{"compound": "PdCrSb2", "system": "(10-10) film, about 7 Å thick, with As for the outermost Sb", "method": "DFT (PBEsol)", "electronic DOS in a window of about ±0.2 eV centered on the Fermi energy [states/eV per atom]": 0.557, "spin polarisation near the Fermi level [%]": 6.73, "largest local spin magnetic moment μ_spin [μ_B]": 2.735}
{"compound": "rhombohedral ordered Sc0.5Al0.5N(11-20) surface", "space_group": "R-3m, rhombohedral", "system": "film 9.1 angstroms in thickness", "method": "optB88-vdW", "E_vac − E_CBM [eV]": 3.1}
{"compound": "Li3Au", "space_group": "Fm-3m", "system": "(110) surface, 6.6 Å film", "method": "MACE-MPA-0 (machine-learned potential)", "surface formation energy [J m⁻²]": 0.6}
{"compound": "monoclinic ordered PtGe0.5Si0.5(010) surface", "space_group": "P21/m, monoclinic", "system": "film 3.7 angstroms in thickness", "method": "DFT (LDA)", "remark": "doubtful: it includes the strain energy of another functional's geometry", "surface formation energy [J m⁻²]": 1.2}
{"compound": "orthorhombic TiHfN(010) surface", "space_group": "Cmmm, orthorhombic", "system": "film 11.2 angstroms in thickness", "method": "DFT (PBEsol)", "surface formation energy [J m⁻²]": 2.9}
{"compound": "triclinic Nb3Se2S4", "space_group": "P1, triclinic", "method": "PBE+D3(BJ)", "lattice constant a [angstrom]": 5.780, "length of lattice vector b [angstrom]": 5.783, "unit cell dimension c [angstrom]": 6.300, "ρ_calc [g/cm^3]": 5.374, "⟨dNN⟩ [angstrom]": 2.490, "average spacing between adjacent layers [angstrom]": 6.027}
{"compound": "monoclinic Be3MgO4", "space_group": "Cm, monoclinic", "method": "MACE-MPA-0 (machine-learned potential)", "lowest q = 0 optical phonon frequency ν_opt (minus sign if imaginary) [1/cm]": 208.9}
{"compound": "tetragonal ordered W0.5Mo0.5Si2", "space_group": "I41/amd, tetragonal", "method": "MACE-MPA-0 (machine-learned potential)", "atomic volume [Å³ per atom]": 14}
{"compound": "trigonal Al5GaN6", "space_group": "P3m1, trigonal", "system": "magnesium on the aluminum site (site 3 of 5), on 1 of 20 sublattice sites", "method": "DFT (PBEsol)", "remark": "doubtful: the moment doesn't fit the electron count, so bands are partly filled on this k-mesh", "total magnetic moment per cell [μ_B]": 0.774, "largest local spin magnetic moment μ_spin [μ_B]": 0.150}
{"compound": "Ti3Mo3Al2C4", "space_group": "P3m1", "method": "DFT (PBE)", "electronic DOS in a window of about ±0.4 eV centered on the Fermi energy [states/eV per atom]": 0.428, "VRH shear modulus G [GPa]": 132.5, "Young's modulus E in the Hill approximation [GPa]": 325.2, "elastic constant C11 [GPa]": 369.7, "elastic constant C12 [GPa]": 109.6, "elastic constant C13 [GPa]": 122.3}
{"compound": "Cu", "space_group": "Fm-3m", "method": "DFT (LDA)", "lattice constant a [angstrom]": 3.526, "ρ_calc [g/cm^3]": 9.630, "⟨dNN⟩ [angstrom]": 2.493, "separation of the closest pair of atoms [angstrom]": 2.493, "experiment": "a = 3.615 Å (fcc), density = 8.93 g/cm³ (fcc)"}
{"compound": "BN", "space_group": "Fmm2", "system": "sheet, 2 layers", "method": "rSCAN", "IP [eV]": 6.0}
{"compound": "tetragonal AuSrSi3", "space_group": "I4mm, tetragonal", "method": "DFT (LDA)", "remark": "doubtful: it includes the strain energy of another functional's geometry", "E_form [eV/atom]": -0.5}
{"compound": "Ba4Zr2HfTiO12", "space_group": "I4mm", "system": "N substituting for O (site 5 of 5), 4.17% N", "method": "optB88-vdW", "total magnetic moment per cell [μ_B]": 1, "largest local spin magnetic moment μ_spin [μ_B]": 0.736}
{"compound": "CsKPdBr4", "space_group": "Pmmm", "method": "DFT (PBE)", "lattice constant a [angstrom]": 4.663, "length of lattice vector b [angstrom]": 7.509, "unit cell dimension c [angstrom]": 8.082}
{"compound": "AlBN2", "space_group": "R3m", "system": "(11-20) surface, 7.1 Å film", "method": "DFT (PBEsol)", "surface formation energy [J m⁻²]": 1.5}